DFT results

CoNiSi₄ (P4/mmm) / RPBE / ΔE_mix vs. Fm3̄m NiSi₂ and Fm3̄m CoSi₂: -34.49 meV/atom